* crystalline W3Mo–a-Al2O3 interface: r²SCAN (remark: a learned potential made the glass; this method failed its lab check) WF_eff 4.304 eV
* Ti3Ca–a-SiO2 interface: r²SCAN (remark: a learned potential made the glass) WF_eff 2.969 eV, Φm of the separated electrode 2.640 eV, work of adhesion Wad for rigid separation 2.644 J/m²